Relaxed structures from a DFT study of these cases:
- a Ga vacancy with added 3 H near the interface of SiO2 on the polar faces of GaN
- a Ga vacancy near the interface of SiO2 on the polar faces of GaN

They can include metastable forms and reference structures, such as a clean host or a free molecule. Learned potentials proposed many of the starting structures, and made any amorphous part.

A periodic cell (Ga78H9N75O73Si33, charge +2), relaxed in r2SCAN:
268
Lattice="11.4786 0 0 -0.4415 11.4701 0 0.483 -0.349 25.1699" pbc="T T T"
N 2.293 8.86 0.43
N 8.449 7.215 0.512
N 4.585 11.125 0.603
N 9.371 4.196 0.702
N 6.24 4.897 0.745
N 3.214 5.746 0.716
N 0.105 6.492 0.709
N 5.4 8.023 0.685
N 1.877 0.473 0.841
N 0.999 3.482 0.848
N 10.697 9.573 0.824
N 7.713 10.365 0.845
N 10.305 1.2 0.905
N 7.188 1.94 0.893
N 4.097 2.736 0.955
Ga 10.242 7.746 1.245
Ga 4.06 9.358 1.208
Ga 3.706 0.896 1.336
Ga 8.007 5.447 1.265
Ga 1.866 7.075 1.251
Ga 7.189 8.559 1.319
Ga 1.016 10.102 1.306
Ga 6.753 0.126 1.375
Ga 8.97 2.444 1.431
Ga 2.75 4.009 1.431
Ga 11.112 4.754 1.355
Ga 4.987 6.218 1.369
Ga 0.555 1.716 1.492
Ga 5.868 3.199 1.515
Ga 9.446 10.901 1.487
N 1.883 7.054 3.242
N 10.239 7.785 3.244
N 4.078 9.329 3.219
N 6.743 0.134 3.338
N 3.663 0.906 3.322
N 11.135 4.734 3.322
N 8.048 5.504 3.26
N 4.974 6.265 3.317
N 7.178 8.546 3.281
N 1.005 10.083 3.273
N 0.571 1.689 3.418
N 8.941 2.448 3.39
N 5.856 3.2 3.433
N 2.754 3.987 3.368
N 9.406 10.856 3.415
Ga 3.199 5.78 3.939
Ga 0.108 6.532 3.898
Ga 8.498 7.269 3.932
Ga 5.402 8.06 3.911
Ga 2.327 8.824 3.911
Ga 10.729 9.549 3.94
Ga 4.533 11.098 3.939
Ga 1.9 0.386 3.957
Ga 10.277 1.179 4.02
Ga 7.181 1.909 4.005
Ga 4.072 2.689 3.996
Ga 0.987 3.483 3.993
Ga 9.365 4.248 3.962
Ga 6.307 5.002 3.975
Ga 7.625 10.327 3.961
N 1.883 0.389 5.917
N 7.164 1.921 5.946
N 0.986 3.47 5.932
N 9.36 4.252 5.921
N 6.295 5.007 5.928
N 3.212 5.769 5.894
N 0.116 6.528 5.882
N 8.494 7.282 5.902
N 5.408 8.059 5.907
N 2.322 8.834 5.878
N 10.731 9.563 5.9
N 7.622 10.331 5.921
N 4.534 11.113 5.904
N 10.275 1.17 5.97
N 4.066 2.705 5.953
Ga 8.929 2.457 6.541
Ga 11.137 4.739 6.532
Ga 4.97 6.275 6.542
Ga 1.893 7.047 6.5
Ga 10.259 7.798 6.536
Ga 7.176 8.555 6.542
Ga 4.081 9.338 6.503
Ga 9.401 10.829 6.545
Ga 6.742 0.134 6.566
Ga 3.638 0.906 6.553
Ga 0.582 1.678 6.567
Ga 5.849 3.22 6.558
Ga 2.739 3.999 6.557
Ga 8.042 5.516 6.597
Ga 0.995 10.092 6.571
N 1.927 7.045 8.443
N 6.756 0.13 8.528
N 3.627 0.916 8.508
N 0.597 1.669 8.525
N 8.914 2.452 8.471
N 5.838 3.212 8.509
N 2.699 4.002 8.51
N 11.135 4.716 8.484
N 4.947 6.146 8.511
N 10.266 7.797 8.497
N 7.303 8.589 8.51
N 4.007 9.425 8.468
N 9.433 10.819 8.496
N 8.023 5.508 8.567
N 0.994 10.1 8.554
H 4.691 8.768 8.829
Ga 10.267 1.174 9.028
Ga 0.151 6.519 9.004
H 5.166 7.033 8.957
H 6.427 8.344 8.964
Ga 7.162 1.938 9.144
Ga 4.043 2.727 9.077
Ga 9.368 4.213 9.14
Ga 1.896 0.402 9.241
Ga 0.961 3.447 9.2
Ga 3.166 5.746 9.202
Ga 8.541 7.261 9.233
Ga 2.284 8.803 9.158
Ga 10.734 9.549 9.222
Ga 7.69 10.38 9.199
Ga 4.535 11.18 9.154
Ga 6.283 4.94 9.276
N 10.228 1.178 10.904
N 0.231 6.523 10.876
N 3.983 2.755 10.964
N 7.123 1.943 11.091
N 9.36 4.202 11.076
N 3.232 5.756 11.137
N 2.392 8.799 11.092
N 7.742 10.357 11.135
N 4.533 11.137 11.113
N 0.894 3.425 11.229
N 8.519 7.265 11.194
N 1.926 0.407 11.294
N 6.221 4.937 11.27
N 10.795 9.486 11.259
N 5.496 8.04 11.452
Ga 4.175 9.303 11.525
Ga 11.103 4.843 11.628
Ga 6.792 0.146 11.723
Ga 0.421 1.56 11.741
Ga 8.917 2.411 11.685
Ga 10.35 7.6 11.705
Ga 9.532 10.902 11.712
Ga 3.75 1.034 11.764
Ga 5.721 3.107 11.759
Ga 2.715 3.984 11.805
Ga 8.017 5.448 11.79
Ga 1.903 7.016 11.761
Ga 7.256 8.604 11.94
Ga 1.102 10.037 11.928
Ga 4.943 6.281 12.009
O 10.653 6.055 13.07
O 10.963 0.338 13.199
O 4.892 2.02 13.212
H 2.702 3.922 13.337
H 1.683 6.932 13.29
O 8.942 1.997 13.445
O 6.222 11.266 13.457
O 8.21 5.292 13.569
O 7.516 8.954 13.718
O 1.468 9.751 13.665
O 4.81 6.249 13.839
Si 9.829 0.944 14.282
Si 9.624 5.579 14.267
Si 7.109 10.352 14.445
Si 4.976 2.407 14.825
O 3.163 8.034 14.833
O 8.51 11.145 14.787
O 6.081 3.611 14.872
Si 2.395 9.463 14.941
O 10.178 4.248 14.963
O 3.567 10.597 14.958
Si 3.926 6.633 15.135
O 3.522 2.907 15.322
O 2.782 5.466 15.303
O 9.636 6.829 15.286
O 10.589 1.684 15.49
O 5.433 1.17 15.742
O 0.995 3.468 15.709
O 6.116 10.219 15.73
Si 2.498 3.999 15.943
Si 10.903 3.206 15.964
O 7.37 5.846 16.019
Si 4.744 11.05 15.99
Si 6.788 4.313 16.163
O 1.554 9.506 16.303
Si 8.522 6.943 16.446
O 4.749 6.777 16.556
O 7.919 3.303 16.707
O 8.192 8.521 16.655
O 10.515 9.852 16.852
O 5.623 4.443 17.289
O 10.356 3.364 17.492
O 2.662 4.126 17.518
Si 0.504 9.562 17.509
Si 9.034 9.642 17.492
O 4.226 10.779 17.493
O 8.13 10.971 17.679
Si 5.273 5.927 17.869
O 9.119 6.46 17.869
Si 8.822 3.205 18.062
O 0.525 8.143 18.308
O 0.931 10.766 18.525
O 6.608 6.431 18.681
O 8.578 1.816 18.829
Si 2.759 4.867 18.935
O 4.078 5.814 18.944
Si 4.884 -0.188 19.02
Si 8.019 0.311 18.988
O 9.38 9.179 19.012
O 6.426 0.266 19.129
O 8.35 4.36 19.105
Si 8.139 5.969 19.068
O 1.466 5.793 19.216
O 3.995 1.149 19.273
Si 0.994 7.29 19.605
Si 1.195 -0.151 20.046
O 2.907 3.647 19.96
O 4.04 10.048 20.021
O 1.63 1.396 20.25
Si 3.11 2.084 20.265
O 2.269 8.045 20.256
O 8.149 11.07 20.338
Si 9.431 10.094 20.358
O 8.6 6.621 20.465
O 10.698 11.087 20.473
O 11.239 7.127 20.665
Si 2.871 9.38 20.939
O 1.691 10.479 21.059
Si 9.774 7.364 21.299
O 9.48 8.948 21.486
O 3.92 2.167 21.665
O 5.412 0.065 22.317
O 3.248 8.959 22.478
Si 4.812 1.477 22.787
O 9.671 6.755 22.831
O 5.721 8.96 23.403
O 4.916 4.462 23.503
O 11.069 4.57 23.54
O 1.125 7.638 23.495
O 9.754 2.22 23.633
O 6.015 2.263 23.559
O 8.37 4.425 23.628
O 2.319 5.028 23.565
O 1.119 1.204 23.731
O 6.971 6.553 23.656
O 7.782 -0.24 23.813
O 4.28 6.897 23.787
O 8.301 8.635 23.833
Si 2.276 8.707 23.768
Ga 5.598 10.695 23.785
O 9.911 10.65 23.829
O 3.711 0.978 23.934
Ga 0.752 5.895 23.906
Si 8.529 7.05 23.934
O 1.598 10.192 23.879
Si 9.79 3.764 24.043
Ga 6.614 4.045 23.957
Ga 10.852 0.893 24.087
Si 3.766 5.379 24.088
Si 5.733 7.557 24.079
Si 2.296 0.27 24.247
Si 8.442 10.169 24.238
H 7.657 1.558 25.037
H 1.489 3.083 24.993
H 11.124 9.345 24.976
H 4.661 2.417 25.109

A periodic cell (Ga78H9N75O73Si33, charge +3, net moment 3 μB), relaxed in r2SCAN:
268
Lattice="11.4786 0 0 -0.4415 11.4701 0 0.483 -0.349 25.1699" pbc="T T T"
N 2.309 8.854 0.414
N 8.48 7.228 0.527
N 4.594 11.132 0.589
N 9.399 4.206 0.711
N 3.249 5.739 0.726
N 0.137 6.482 0.706
N 5.413 8.036 0.679
N 1.878 0.46 0.838
N 6.289 4.965 0.786
N 10.709 9.571 0.831
N 7.72 10.372 0.844
N 10.31 1.196 0.902
N 7.203 1.96 0.87
N 4.119 2.738 0.909
N 1.02 3.472 0.851
Ga 4.068 9.371 1.21
Ga 3.71 0.901 1.319
Ga 8.069 5.468 1.322
Ga 1.89 7.072 1.254
Ga 10.281 7.745 1.257
Ga 7.207 8.573 1.333
Ga 1.028 10.091 1.316
Ga 6.762 0.145 1.366
Ga 8.985 2.45 1.436
Ga 2.77 3.998 1.436
Ga 11.145 4.749 1.372
Ga 4.997 6.252 1.415
Ga 0.56 1.71 1.494
Ga 5.886 3.223 1.474
Ga 9.456 10.9 1.493
N 1.904 7.057 3.242
N 10.263 7.787 3.249
N 4.094 9.336 3.216
N 6.756 0.146 3.326
N 3.677 0.915 3.305
N 11.158 4.736 3.331
N 8.077 5.513 3.286
N 4.99 6.278 3.341
N 7.194 8.552 3.287
N 1.024 10.083 3.278
N 0.585 1.69 3.418
N 8.958 2.456 3.39
N 5.872 3.214 3.4
N 2.774 3.988 3.366
N 9.422 10.859 3.418
Ga 3.211 5.781 3.944
Ga 0.128 6.535 3.905
Ga 8.521 7.282 3.943
Ga 5.418 8.076 3.922
Ga 2.344 8.827 3.914
Ga 10.745 9.555 3.945
Ga 4.547 11.111 3.929
Ga 1.917 0.391 3.953
Ga 10.291 1.183 4.023
Ga 7.192 1.924 3.994
Ga 4.096 2.695 3.986
Ga 1.007 3.482 3.994
Ga 9.391 4.25 3.976
Ga 6.326 5.006 3.976
Ga 7.638 10.342 3.959
N 1.9 0.392 5.915
N 7.179 1.928 5.938
N 4.086 2.708 5.946
N 1.003 3.47 5.936
N 9.379 4.254 5.931
N 6.312 5.008 5.928
N 3.225 5.77 5.898
N 0.134 6.53 5.889
N 8.512 7.287 5.91
N 5.424 8.066 5.917
N 2.339 8.835 5.882
N 10.747 9.567 5.905
N 7.637 10.34 5.92
N 4.549 11.119 5.898
N 10.29 1.175 5.973
Ga 3.653 0.91 6.545
Ga 8.943 2.458 6.54
Ga 2.756 3.997 6.549
Ga 11.157 4.739 6.533
Ga 4.985 6.273 6.525
Ga 1.909 7.049 6.5
Ga 10.279 7.801 6.536
Ga 7.199 8.565 6.533
Ga 4.096 9.347 6.495
Ga 9.417 10.833 6.542
Ga 6.758 0.142 6.558
Ga 0.598 1.678 6.564
Ga 5.866 3.22 6.553
Ga 8.06 5.518 6.595
Ga 1.011 10.096 6.567
N 6.77 0.135 8.527
N 3.64 0.918 8.506
N 0.612 1.673 8.527
N 8.927 2.456 8.472
N 5.852 3.217 8.508
N 2.713 4.004 8.51
N 11.149 4.72 8.493
N 4.959 6.15 8.511
N 1.939 7.051 8.452
N 10.279 7.801 8.502
N 7.317 8.596 8.51
N 4.025 9.43 8.473
N 9.445 10.824 8.497
N 8.036 5.512 8.57
N 1.009 10.106 8.557
H 4.72 8.765 8.792
H 5.181 7.059 8.9
H 6.419 8.346 8.91
Ga 10.279 1.181 9.024
Ga 0.16 6.522 9.001
Ga 7.177 1.944 9.139
Ga 4.057 2.729 9.066
Ga 9.38 4.215 9.14
Ga 2.298 8.811 9.148
Ga 4.552 11.191 9.145
Ga 1.909 0.409 9.237
Ga 0.972 3.45 9.195
Ga 3.175 5.747 9.183
Ga 8.555 7.263 9.224
Ga 10.744 9.555 9.214
Ga 7.704 10.391 9.194
Ga 6.299 4.941 9.265
N 10.242 1.185 10.902
N 0.241 6.524 10.883
N 3.997 2.759 10.955
N 7.135 1.946 11.09
N 9.369 4.207 11.081
N 3.239 5.761 11.139
N 2.402 8.807 11.094
N 7.752 10.361 11.137
N 4.547 11.153 11.113
N 0.906 3.43 11.24
N 8.523 7.268 11.191
N 1.938 0.412 11.3
N 6.228 4.942 11.269
N 10.796 9.486 11.255
Ga 11.108 4.841 11.638
Ga 4.122 9.384 11.592
Ga 6.815 0.157 11.734
Ga 0.431 1.564 11.743
Ga 8.931 2.414 11.682
Ga 5.736 3.097 11.75
Ga 1.91 7.022 11.729
Ga 10.361 7.603 11.706
N 5.486 8.063 11.7
Ga 9.55 10.916 11.705
Ga 3.755 1.049 11.771
Ga 2.723 3.971 11.786
Ga 8.031 5.445 11.788
Ga 1.086 10.05 11.919
Ga 4.933 6.19 12.044
Ga 7.357 8.63 11.97
O 10.655 6.068 13.077
O 10.959 0.332 13.204
O 4.887 2.016 13.207
H 2.776 3.947 13.325
H 1.71 6.945 13.283
O 8.914 1.969 13.435
O 6.176 11.206 13.445
O 8.199 5.322 13.568
O 1.459 9.713 13.643
O 7.503 8.916 13.756
O 4.837 6.288 13.858
Si 9.812 0.93 14.279
Si 9.616 5.583 14.27
Si 7.082 10.334 14.453
Si 4.957 2.402 14.823
O 3.142 8.024 14.831
O 8.484 11.13 14.772
O 6.055 3.612 14.874
O 10.161 4.233 14.935
Si 2.369 9.455 14.936
O 3.543 10.587 14.936
Si 3.913 6.635 15.149
O 3.498 2.899 15.311
O 2.775 5.456 15.254
O 9.632 6.815 15.309
O 10.567 1.675 15.487
O 5.409 1.16 15.734
O 0.976 3.466 15.69
O 6.087 10.204 15.733
Si 2.477 4 15.924
Si 10.882 3.2 15.951
O 7.354 5.832 16.029
Si 4.715 11.041 15.978
Si 6.768 4.303 16.171
O 1.512 9.503 16.282
Si 8.504 6.93 16.457
O 4.724 6.764 16.57
O 7.898 3.285 16.703
O 8.148 8.503 16.652
O 10.464 9.83 16.83
O 5.603 4.433 17.297
O 10.338 3.367 17.478
O 2.639 4.166 17.494
Si 0.453 9.534 17.482
Si 8.988 9.629 17.483
O 4.183 10.761 17.475
O 8.083 10.958 17.665
Si 5.258 5.915 17.885
O 9.099 6.46 17.886
Si 8.808 3.193 18.055
O 0.486 8.107 18.263
O 0.874 10.719 18.515
O 6.591 6.418 18.698
O 8.57 1.801 18.817
Si 2.731 4.881 18.924
Si 4.84 -0.174 18.99
Si 7.974 0.31 18.969
O 4.061 5.81 18.959
O 9.336 9.167 19.003
O 6.377 0.301 19.093
O 8.332 4.344 19.101
Si 8.123 5.953 19.08
O 3.928 1.155 19.213
O 1.448 5.807 19.228
Si 0.963 7.305 19.587
O 2.86 3.644 19.93
Si 1.123 -0.163 20.015
O 4.009 10.086 20.026
O 1.509 1.405 20.118
Si 2.991 2.067 20.174
O 2.218 8.096 20.235
Si 9.365 10.081 20.349
O 8.083 11.056 20.321
O 8.584 6.584 20.491
O 10.642 11.058 20.475
O 11.211 7.16 20.648
Si 2.829 9.419 20.93
O 1.666 10.542 21.052
Si 9.752 7.367 21.294
O 9.401 8.94 21.482
O 3.701 2.056 21.63
O 5.475 0.084 22.285
O 3.22 8.995 22.472
Si 4.654 1.39 22.687
O 9.707 6.783 22.843
O 5.867 2.288 23.36
O 5.692 8.948 23.378
O 11.136 4.529 23.534
O 1.169 7.577 23.468
O 4.988 4.337 23.587
O 8.471 4.492 23.6
O 2.38 4.949 23.576
O 1.099 1.188 23.727
O 9.738 2.222 23.656
O 6.995 6.519 23.681
O 4.358 6.802 23.739
O 7.772 -0.246 23.812
O 8.246 8.622 23.845
Si 2.256 8.699 23.76
O 9.898 10.633 23.82
Ga 5.591 10.687 23.784
O 3.682 0.862 23.901
Ga 0.815 5.847 23.912
O 1.511 10.148 23.888
Ga 6.734 4.49 24.015
Si 8.587 7.06 23.961
Ga 10.833 0.881 24.088
Si 9.845 3.763 24.058
Si 3.812 5.314 24.113
Si 5.74 7.567 24.088
Si 8.432 10.165 24.241
Si 2.243 0.222 24.251
H 7.712 1.581 25.015
H 1.506 3.076 24.996
H 11.139 9.347 24.984
H 4.666 2.431 25.063

A periodic cell (Ga78H9N75O73Si33, charge +3, net moment 3 μB), relaxed in r2SCAN:
268
Lattice="11.4786 0 0 -0.4415 11.4701 0 0.483 -0.349 25.1699" pbc="T T T"
N 2.308 8.856 0.409
N 8.478 7.232 0.524
N 4.596 11.134 0.585
N 9.397 4.21 0.706
N 3.247 5.742 0.722
N 0.134 6.485 0.701
N 5.413 8.038 0.674
N 1.877 0.462 0.836
N 1.018 3.476 0.848
N 6.288 4.969 0.781
N 10.708 9.574 0.826
N 7.721 10.376 0.839
N 10.31 1.2 0.898
N 7.202 1.965 0.865
N 4.117 2.741 0.904
Ga 1.887 7.074 1.248
Ga 4.067 9.374 1.204
Ga 3.71 0.904 1.314
Ga 8.067 5.472 1.318
Ga 10.279 7.748 1.252
Ga 7.206 8.578 1.327
Ga 1.027 10.093 1.313
Ga 6.764 0.149 1.361
Ga 8.984 2.454 1.432
Ga 2.769 4 1.432
Ga 11.143 4.753 1.368
Ga 4.995 6.255 1.409
Ga 0.559 1.713 1.491
Ga 5.884 3.227 1.47
Ga 9.457 10.904 1.489
N 1.9 7.06 3.236
N 10.259 7.792 3.244
N 4.091 9.341 3.208
N 6.756 0.153 3.321
N 3.676 0.919 3.301
N 11.154 4.741 3.327
N 8.073 5.519 3.282
N 4.986 6.283 3.335
N 7.192 8.559 3.281
N 1.023 10.087 3.275
N 0.583 1.695 3.416
N 8.956 2.462 3.386
N 5.869 3.221 3.396
N 2.772 3.992 3.363
N 9.421 10.865 3.414
Ga 1.916 0.396 3.949
Ga 3.207 5.785 3.938
Ga 0.124 6.541 3.901
Ga 8.516 7.289 3.939
Ga 5.415 8.082 3.912
Ga 2.344 8.83 3.907
Ga 10.743 9.56 3.94
Ga 4.546 11.115 3.922
Ga 10.289 1.189 4.019
Ga 7.19 1.931 3.99
Ga 4.093 2.699 3.983
Ga 1.004 3.487 3.991
Ga 9.387 4.256 3.972
Ga 6.322 5.012 3.972
Ga 7.637 10.349 3.953
N 1.9 0.397 5.911
N 7.175 1.94 5.935
N 4.083 2.712 5.945
N 0.998 3.477 5.933
N 9.373 4.264 5.928
N 6.305 5.018 5.925
N 3.219 5.774 5.892
N 0.125 6.537 5.885
N 8.505 7.297 5.905
N 5.425 8.069 5.904
N 2.339 8.836 5.875
N 10.746 9.573 5.9
N 7.637 10.351 5.913
N 4.552 11.123 5.891
N 10.288 1.183 5.969
Ga 3.655 0.911 6.54
Ga 8.94 2.468 6.536
Ga 2.751 4.001 6.546
Ga 11.151 4.746 6.529
Ga 4.976 6.281 6.523
Ga 1.902 7.051 6.493
Ga 10.271 7.809 6.533
Ga 7.194 8.578 6.527
Ga 4.104 9.344 6.496
Ga 9.417 10.842 6.536
Ga 6.758 0.153 6.551
Ga 0.597 1.684 6.56
Ga 5.862 3.232 6.553
Ga 8.053 5.529 6.591
Ga 1.013 10.099 6.558
N 1.92 7.047 8.445
N 3.97 9.489 8.436
N 6.777 0.16 8.52
N 3.644 0.917 8.502
N 0.613 1.677 8.524
N 8.925 2.469 8.469
N 5.846 3.246 8.509
N 2.709 4.007 8.507
N 11.141 4.727 8.489
N 4.94 6.196 8.508
N 10.253 7.81 8.501
N 7.273 8.619 8.503
N 1.009 10.107 8.55
N 9.447 10.833 8.492
N 8.023 5.528 8.567
H 5.104 7.142 8.847
H 6.332 8.433 8.844
Ga 10.277 1.191 9.021
Ga 0.139 6.531 8.995
Ga 7.173 1.967 9.139
Ga 4.059 2.739 9.068
Ga 9.369 4.231 9.137
Ga 2.306 8.798 9.137
Ga 4.574 11.187 9.147
Ga 1.911 0.41 9.233
Ga 0.967 3.457 9.194
Ga 3.168 5.753 9.179
Ga 8.514 7.285 9.22
Ga 10.738 9.558 9.213
Ga 7.701 10.404 9.183
Ga 6.279 4.982 9.265
N 10.239 1.195 10.898
N 0.231 6.534 10.879
N 3.993 2.764 10.955
N 7.132 1.959 11.09
N 9.36 4.223 11.076
N 3.235 5.763 11.14
N 2.397 8.806 11.075
N 7.75 10.374 11.125
N 4.551 11.158 11.107
N 0.899 3.437 11.232
N 8.504 7.282 11.188
N 1.937 0.415 11.296
N 6.216 4.962 11.271
N 10.791 9.494 11.252
Ga 11.102 4.848 11.633
Ga 4.118 9.385 11.562
Ga 6.815 0.169 11.734
Ga 0.429 1.571 11.739
Ga 8.93 2.428 11.678
Ga 5.73 3.108 11.749
Ga 1.904 7.028 11.714
Ga 10.348 7.611 11.703
Ga 9.547 10.928 11.703
Ga 3.756 1.053 11.767
Ga 2.713 3.972 11.793
Ga 8.022 5.457 11.791
Ga 1.087 10.052 11.912
N 5.442 8.112 12.011
Ga 7.371 8.658 11.979
Ga 4.91 6.173 12.085
H 5.417 8.176 13.042
O 10.655 6.077 13.074
O 10.96 0.345 13.202
O 4.886 2.015 13.203
H 2.757 3.941 13.328
H 1.723 6.939 13.277
O 8.93 1.998 13.433
O 6.2 11.212 13.445
O 8.206 5.323 13.569
O 1.476 9.687 13.628
O 7.582 8.954 13.762
O 4.808 6.153 13.906
Si 9.82 0.955 14.281
Si 9.623 5.588 14.273
Si 7.117 10.352 14.458
Si 4.962 2.398 14.821
O 3.18 7.999 14.793
O 8.493 11.173 14.8
O 6.08 3.586 14.877
O 10.179 4.246 14.947
Si 2.386 9.421 14.923
O 3.552 10.559 14.935
Si 3.895 6.583 15.17
O 3.51 2.917 15.307
O 2.709 5.465 15.317
O 9.632 6.818 15.313
O 10.571 1.687 15.495
O 5.398 1.146 15.727
O 0.98 3.443 15.722
O 6.101 10.2 15.723
Si 10.884 3.206 15.968
Si 2.474 3.985 15.952
O 7.355 5.826 16.027
Si 4.723 11.026 15.973
Si 6.776 4.293 16.172
O 1.52 9.445 16.265
Si 8.504 6.921 16.461
O 4.708 6.749 16.587
O 7.907 3.284 16.714
O 8.145 8.492 16.662
O 10.472 9.805 16.826
O 5.607 4.423 17.295
O 10.34 3.37 17.494
O 2.664 4.112 17.523
Si 0.463 9.504 17.469
Si 8.995 9.615 17.483
O 4.193 10.747 17.471
O 8.099 10.95 17.669
Si 5.258 5.899 17.894
O 9.099 6.444 17.887
Si 8.81 3.188 18.069
O 0.489 8.086 18.264
O 0.893 10.696 18.491
O 6.592 6.406 18.703
O 8.574 1.793 18.825
Si 2.74 4.858 18.939
Si 4.848 -0.184 18.985
Si 7.983 0.299 18.971
O 4.07 5.785 18.976
O 9.34 9.148 19.003
O 6.386 0.286 19.09
O 8.331 4.335 19.118
Si 8.125 5.944 19.086
O 3.942 1.149 19.209
O 1.455 5.788 19.222
Si 0.971 7.285 19.586
Si 1.131 -0.18 19.988
O 2.86 3.633 19.962
O 4.013 10.077 20.022
O 1.514 1.388 20.091
Si 2.994 2.051 20.171
O 2.228 8.078 20.232
Si 9.374 10.069 20.342
O 8.089 11.041 20.323
O 10.648 11.052 20.444
O 8.588 6.582 20.493
O 11.221 7.139 20.651
Si 2.832 9.406 20.922
O 1.663 10.524 21.035
Si 9.763 7.359 21.294
O 9.425 8.934 21.481
O 3.688 2.026 21.632
O 5.481 0.077 22.282
O 3.22 8.992 22.468
Si 4.656 1.379 22.686
O 9.711 6.78 22.845
O 5.867 2.285 23.351
O 5.694 8.948 23.372
O 11.136 4.528 23.531
O 1.165 7.58 23.465
O 4.986 4.336 23.586
O 8.469 4.489 23.593
O 2.378 4.953 23.571
O 1.104 1.191 23.725
O 9.738 2.223 23.652
O 6.997 6.521 23.677
O 4.359 6.802 23.734
O 7.774 -0.243 23.808
O 8.25 8.625 23.838
Si 2.254 8.7 23.755
O 9.901 10.637 23.815
Ga 5.595 10.685 23.783
O 3.69 0.853 23.906
Ga 0.812 5.849 23.906
O 1.51 10.15 23.883
Ga 6.733 4.491 24.009
Si 8.588 7.064 23.957
Ga 10.837 0.885 24.084
Si 9.844 3.764 24.054
Si 3.81 5.316 24.108
Si 5.74 7.567 24.083
Si 2.245 0.222 24.249
Si 8.435 10.168 24.236
H 7.711 1.586 25.01
H 1.504 3.079 24.993
H 11.139 9.35 24.98
H 4.665 2.436 25.059
